Computed values

We ran r²SCAN+rVV10 on BaEu₂I₆ in P-31m and found that its modulus of the Eu atomic spin moment with SO coupling is 6.91 μB and its net spin moment with SOC is 13.96 μB per formula unit.